DFT results

When CuHg2GaTe4 [I-42m] is calculated with Boltzmann equation in r2SCAN+rVV10, the proportion of κ_lat due to interband phonon tunnelling at room temperature (r2SCAN with vdW interactions) is 6.18 % and the mean fractional phonon linewidth ⟨Γ/ω⟩ at room temperature from vdW-corrected r²SCAN is 4.0 %.
We ran r²SCAN on HgTi [P4/mmm] and found that its D_calc is 11.08 g/cc, its formation energy ΔEcp relative to the most competing phases is -33 meV per atom, its atomisation energy per atom is 2.69 eV atom⁻¹ and its DOS(EF) is 0.67 per eV per atom.
We ran r2SCAN+U on Cr3AgO8 [C2/m] and found that its D_calc is 4.07 g/cc and its formation energy ΔEcp relative to the most competing phases is -15 meV per atom.
We ran r²SCAN on CdMn2SnO6 [R3] (remark: without LO-TO splitting) and found that its highest Γ-point phonon frequency is 602 1/cm.
We ran r²SCAN on GaSiO3 [P1] and found that its shear modulus is 24 GPa and its Young's modulus of elasticity is 59 GPa.
We ran r²SCAN on Pm3CO2 [C2/c] and found that its r2SCAN superconducting coherence length in the clean limit is 2134 nm, its λL (clean limit, r2SCAN) is 52 nm, its λ⟨ω²⟩ (r2SCAN) is 507 meV² and its r2SCAN logarithmically averaged phonon energy ħω_log is 29.0 meV.
When VTiO3 [R-3] is calculated with harmonic phonons (r2SCAN+U, with PBEsol+U's Born charges), the lowest optical phonon frequency at Γ from r2SCAN+U (negative if imaginary) is 210 1/cm, the max. phonon frequency at q = 0 (r2SCAN+U, without NAC) is 634 1/cm, the lowest phonon frequency at cell-doubling wave vectors (r2SCAN+U, negative if imaginary) is 125 1/cm, the largest imaginary phonon frequency (r2SCAN+U, reported as negative, 0 if none) is 0 1/cm, the highest lattice vibrational frequency at the r2SCAN+U level is 692 1/cm and the average phonon frequency (r2SCAN+U) is 377.7 1/cm.
When Mg4Ag5In [P4/mmm] is calculated with anisotropic Eliashberg theory in r2SCAN, the superconducting transition temperature from anisotropic Eliashberg theory in r2SCAN, including any correction for spin-orbit coupling is 0.0 K.